- orthorhombic BaOHBr [Pnma], (100) slab, Br termination above O: r²SCAN outer atoms move out from slab middle (Br) -0.17 Å
- orthorhombic ZnMg₃O₄ [Pmmm], (001) slab, half a layer of ZnO termination above MgO, from the bulk band edges: r²SCAN electron affinity 1.93 eV
- orthorhombic Ru₅Si₃ [Pbam], Ga at infinite dilution: r²SCAN (remark: it replaces Si; with a chemical potential of -1.32 eV for the replaced atom) heat of solution from its element -0.37 eV
- rhombohedral TiCoO₃ [R3̄], (101̄1) slab, O termination above Co: r²SCAN+U calculated gap at face 2.88 eV